Simulation summary

HSE gives the BaCuBiAs(100) surface [P4/nmm, no. 129] (film thickness 8.7 Å) (remark: doubtful) an electron work function of 3.70 eV. r2SCAN+SOC gives the (100) surface plane of strontium palladium copper germanide (SrPdCuGe2) [I-4m2, tetragonal] (4.3 Å thick film) an electron work function of 3.54 eV. DFT-LDA predicts that the FePt$_{4}$(100) surface [I4/m, no. 87] (film thickness 12.2 Å) has an electron work function of 5.52 eV. HISS gives the FePt$_{4}$Pd(110) surface [P4/mmm, no. 123] (film thickness 3.9 Å) an electron work function of 5.30 eV. GGA-PBEsol gives a slab cut parallel to the (101) plane of CrAl$_{4}$ (~12 Å slab cut parallel to {215} of the tetragonal parent structure, with Au occupying the outermost Al sites) an electron work function of 4.61 eV. r2SCAN+rVV10 predicts that a freestanding sheet of MnCoNiSe$_{3}$ [P2$_{1}$/m, no. 11] (2 monolayers) (remark: doubtful) has an electron work function of 5.19 eV. HSEsol gives the BaCaZn(010) surface [C2/m, no. 12] (film thickness 6.7 Å) an electron work function of 2.46 eV. GAM predicts that a slab cut parallel to the (110) plane of FeSi$_{2}$ (roughly 8 Å in thickness, outermost Fe sites occupied by Mn) (remark: doubtful) has an electron work function of 4.15 eV. GGA-PBEsol predicts that the (100) surface of Nb2CN [Imm2] (4.5 Å film) has an electron work function of 4.01 eV. DFT-LDA predicts that the MgSc$_{2}$Hf(11$\bar{2}$0) surface [R$\bar{3}$m, no. 166] (film thickness 11.1 Å) has an electron work function of 3.40 eV. HSE gives the CaRh$_{2}$Si$_{2}$(100) surface [I4/mmm, no. 139] (film thickness 6.1 Å) an electron work function of 4.29 eV. HSE predicts that a sheet of Hf3ZrTiSe9Cl (far pair) has an electron work function of 4.80 eV.